First-principles data

[DD-RSH-CAM with spin-orbit coupling] Ag3PS4 (silver thiophosphate) [I-42m]: computed excess of the least direct gap over the band gap by DD-RSH-CAM = 0.33 eV
[r2SCAN] Rb2PtP2 [Cmcm]: volume = 29.0 Å³ per atom
[r2SCAN] MnMoN2 [R3m]: density-of-states mass of the electrons = 4.23 mₑ, electron mass in the lightest direction = 0.76 mₑ, electron mass in the heaviest direction = 2.12 mₑ, electrons' distance to the next band at their edge = 0.58 eV, density-of-states mass of the holes = 1.86 mₑ, hole mass in the lightest direction = 0.92 mₑ
[r²SCAN+rVV10] scrutinyite (lead dioxide): computed band gap = 0.00 eV [observed: PbO2 (β, P42/mnm): optical gap 1.7 eV]